Calculated properties

Crystal  Symmetry  System  Method  Remark  Result
hydroxylated α-Al2O3(0001), with 15.3 bridging OH per nm²  -  band of the Hf-O stretch of O bonded to two Al and Hf (mixed with the skeletal bend at Al bonded to six O; Al-O stretch of O bonded to two Al and Hf; one mode per cell) at the reacting site after the step O-HfCl3* + H2O → O-HfCl2(OH)* + HCl (earlier: HfCl4 binds at O-H and loses Cl as HCl), 1.4 nm² cell  rev-vdW-DF2  not checked against measurements; the product may have lower forms  infrared band strength per cell for out-of-plane polarisation 100 km/mol
reaction Mo(CH3C(CH2)(CH3)N)((CH3)3CN)(N(CH3)2)2* → Mo((CH3)3CN)(N(CH3)2)2* + CH3C(CH2)(CH3)N* on Si-terminated Mo3Si(110)  -  -  harmonic transition-state theory on r2SCAN+rVV10//rev-vdW-DF2  the same calculation in rev-vdW-DF2 missed its lab check on barriers  log10 of the forward rate constant in s⁻¹ at 200 °C -1.8; log10 of the forward rate constant in s⁻¹ at 300 °C 0.9; log10 of the forward rate constant in s⁻¹ at 400 °C 2.8; log₁₀(k_−1/s⁻¹), reverse step, per site with θ = 1 for each reacting adsorbate, T = 300 °C -3.2
the aqueous cleavage of the B-O bond of [B(OH)3-OSiH3]⁻ (a cluster model of borosilicate glass) by H3PO4  -  3 further explicit waters, etchant at 1 mol/L, dissociative path  r2SCAN-D4/SMD//B3LYP-D4  this method missed its lab check; the change with temperature is unreliable  log₁₀(k_TST/s⁻¹) per bond (80 °C, [etchant] = 1 M) 6.9; log₁₀(k_TST/s⁻¹) per bond (160 °C, [etchant] = 1 M) 8.0
the gas-phase dissociation Fe(CO)3(CNMe) → Fe(CO)2(CNMe) + CO  -  CNMe: methyl isocyanide  PBE0-D3(BJ)//ωB97X-D3(BJ)  not checked against measurements; a ground state's spin is unsure  bond dissociation energy D_0 1.44 eV
a single Rh adatom on Cu(111)  -  -  r2SCAN+rVV10  functionals disagree on its spin  d(ad–Cu), shortest, most stable site 2.40 Å; height above the topmost atom of the clean surface at the most stable adsorption site 1.84 Å; Bader charge at the lowest-energy site -0.13 e; absolute Hirshfeld spin moment of the adatom at its most stable site 1.10 μ_B; hcp-site energy referenced to the fcc site 0.028 eV
gas-phase oxidative-addition pathway from CuCl + SiH2Cl2 to Cu(SiH2Cl)Cl2  -  -  transition-state theory with Eckart tunneling on PBE0-D3(BJ)//ωB97X-D3(BJ)  the same calculation in ωB97M-V missed its lab check on rates; needs a change of spin, so may be far slower; may be far slower at low pressure; a path in another spin may be far faster  log10(k∞/cm³ molecule⁻¹ s⁻¹) at 100 °C on the triplet surface -43.1; log10(k∞/cm³ molecule⁻¹ s⁻¹) at 200 °C on the triplet surface -36.7; log10(k∞/cm³ molecule⁻¹ s⁻¹) at 300 °C on the triplet surface -32.5; log10(k∞/cm³ molecule⁻¹ s⁻¹) at 400 °C on the triplet surface -29.5
HfO2 (polar orthorhombic Pca2₁) doped with Al on 6.25% of the cation sublattice and charge-balanced by vacancies on 1.56% of O sites  -  (001) film at -3% biaxial strain, one quasi-random Hf30Al2O63 cell, single domain, axis 1 the long one and 3 along the polarization as counted from fluorite  r²SCAN  not checked against measurements  C11 438 GPa; C22 424 GPa; C33 455 GPa; C23 168 GPa; C13 129 GPa; C12 212 GPa
Li2IrIn  F-43m  r2SCAN structure  GGA-PBEsol  -  ballistic conductance per unit area across the (001) plane 0.665 ×10¹⁵ S/m²; ballistic conductance per unit area across the (110) plane 0.643 ×10¹⁵ S/m²; ballistic conductance per unit area across the (111) plane 0.637 ×10¹⁵ S/m²
aqueous cleavage of the Si-O bond of Si(CH=CH2)(OH)2-OSiH3 (a cluster model of a low-k film or a silane's monolayer) by HF  -  3 further explicit waters, etchant at 1 mol/L, associative path  ωB97M-V/C-PCM//B3LYP-D4  this method missed its lab check; the change with temperature is unreliable  log₁₀(k_TST/s⁻¹) per bond (80 °C, [etchant] = 1 M) 1.3
N adatom on Ir(211)  -  -  r2SCAN+rVV10//rev-vdW-DF2  the same calculation in rev-vdW-DF2 missed its lab check  ΔE_form (ref. NH3(g) and H2(g)) 0.23 eV
a-In-Ga-Zn-O (In:Ga:Zn = 3:1:2) containing an O_i defect  -  at a site where it rests at charge 0 as a peroxide ion, with O bonded to Ga at 1.92 Å, Zn at 1.98 Å, and O bonded to Ga at 2.02 Å, Ga at 2.09 Å  DD-PBE0  a learned potential made the glass; not checked against measurements, and a related check on crystals missed; one site in one model  charge-state transition level (0/-2) under the CBM 0.91 eV; charge-state transition level (0/-2) referenced to the VBM 2.03 eV
amorphous-phase Ga2O3  -  O atom (bonded to 2 Ga; to 3 Ga without the defect; 1.59 Å from the defect) at interstitial H (charge -1; as a hydroxyl; nearest metals Ga at 2.2 Å, Ga at 2.7 Å, Ga at 3.0 Å, Ga at 3.2 Å and Ga at 3.3 Å)  r²SCAN  such values missed their lab check; a learned potential made the glass; metals trap two of the electrons, and in HSE06 such forms are almost never as stable as charge +1; includes a lasting rearrangement of the glass  ¹⁷O quadrupolar coupling constant C_Q 4.46 MHz; asymmetry parameter η of the electric field gradient tensor 0.45
the gas-phase dissociation CF3CHF⁻ → CF3CF⁻ + H  -  parent molecule: 1,2,2,2-tetrafluoroethyl radical  ωB97M-V//ωB97X-D3(BJ)  not checked against measurements  energy change on dissociation at 0 K 3.76 eV
BaTiO3 (perovskite, 8 f.u. cell, 3 Sn in place of Ti)  -  one quasi-random cell, stress-free, space group Cm, pseudocubic axes a ≤ b ≤ c  GGA-PBEsol  not checked against measurements; includes local shifts around the defects  site-averaged Ti polar displacement δa 0.048 Å; site-averaged Ti polar displacement δb 0.104 Å; mean polar off-centring of titanium along the c axis 0.104 Å
a-In–Ga–Zn–O with cation ratio In:Ga:Zn = 5:1:6  -  Ga atom (with a share of the trapped electrons; neighbours O at 1.81 and 1.87 Å; nearest metal In at 2.80 Å; 2.3 Å from the defect) at an O vacancy holding one H (charge -1; as H on metal; the missing O was bonded to 1 In, 1 Ga and 2 Zn; nearest metals Zn at 2.0 Å, In at 2.1 Å, Zn at 2.3 Å, Ga at 2.4 Å and Zn at 2.9 Å)  HSE06 on r2SCAN geometries  such values missed their lab check; a learned potential made the glass; it may ionize in a larger cell; metals trap two of the electrons, and in HSE06 such forms are almost never as stable as charge +1  ⁷¹Ga quadrupole coupling C_Q (eQV_zz/h) 51.0 MHz; asymmetry parameter η of the electric field gradient tensor 0.33
gas-phase dissociation AlMeBr⁻ → AlBr + CH3⁻  -  -  ωB97M-V//ωB97X-D3(BJ)  not checked against measurements  energy change on dissociation at 0 K 3.00 eV
amorphous HfO2/amorphous Al2O3 heterostructure  -  mean line of the regular O atoms inside the amorphous Al2O3 in a stack  HSE06 ΔSCF  one small model of the interface; the band offset between the layers probably has the wrong sign  O 1s binding energy shift relative to the average inside the amorphous HfO2 0.78 eV
Cr adatom on suspended graphene with a double vacancy in which 4 of the edge carbons are substituted by O  -  at the transition state for passing through  r2SCAN+rVV10  -  distance of the atom from the monolayer mid-plane 0.00 Å; q_Bader(Cr) 1.45 e; shortest Cr-O distance 1.93 Å; sheet deformation energy 0.78 eV
β-Si3N4  P63/m  interstitial Si, charge +2, C1 symmetry, atom: the defect's Si, with 4 N as neighbours  r²SCAN  -  maximum eigenvalue of the atom's 3×3 on-site Hessian block (all other atoms frozen) 10.0 eV/Å²; on-site force constant along the intermediate principal axis (all other atoms fixed) 7.11 eV/Å²; smallest eigenvalue of the on-site force-constant matrix with all other atoms held fixed 2.05 eV/Å²
Mo(PF3)2* dissociation to Mo(PF3)* + PF3* on Si-terminated MoSi2(112) (tetragonal phase)  -  -  optB88-vdW//rev-vdW-DF2  the same calculation in rev-vdW-DF2 missed its lab check  energy barrier for the surface reaction from the adsorbed initial state 1.37 eV
N,N'-dimethylacetamidinate on CoAl(110) with mixed Al–Co termination  -  1.6 nm² cell, Me-amd: N,N'-dimethylacetamidinate  rev-vdW-DF2  -  surface work function at 3.1 adsorbates/nm² 2.74 eV; Δq_Bader per adsorbate (mean, negative for electron gain) at 3.1 nm⁻² -0.73 e; surface work function at 3.8 adsorbates/nm² 2.27 eV; Δq_Bader per adsorbate (mean, negative for electron gain) at 3.8 nm⁻² -0.82 e
the reaction N2H4* → NH2NH* + H* on Mo(110) precovered with 7.1 NH per nm²  -  1.12 nm² cell  rev-vdW-DF2  this method missed its lab check on clean surfaces' barriers; the layer has a lower arrangement that the search missed; the layer rearranges into a higher form than its reference, and a lower one may exist; the search may have missed a lower arrangement of the layer; any barrier to entering the layer is left out  apparent activation energy relative to the gas-phase reactant -0.45 eV
InGaZnO4 in a low-density amorphous state at 4.75 g/cm³  -  O vacancy (charge +1; the missing O was bonded to 1 In, 2 Ga and 1 Zn; nearest metals Ga at 1.9 Å, Ga at 2.1 Å, In at 2.3 Å, Zn at 2.5 Å and Ga at 2.9 Å)  HSE  not checked against measurements; a learned potential made the glass  energy relative to the average of the two neighboring charge states (positive if this form is never stable) 0.68 eV
hydroxylated monoclinic ZrO2(-111), with 4.5 bridging OH per nm²  -  full inhibitor layer of (dimethylamino)trimethylsilane (bound by SiMe3(NMe2) + H* → SiC3H9* + C2H7N), 1.33 nm² cell, 3.0 molecules per nm²  HSE06-D3(BJ)//r2SCAN+rVV10  r2SCAN+rVV10 missed its lab check on layers' densities and losses  mean reaction energy per molecule -1.23 eV; reaction energy of putting back the most weakly held molecule -1.10 eV